Simulation summary

Y3Ni8 (P-4m2)
functional: r²SCAN
mean atomic volume: 15.5 A^3/atom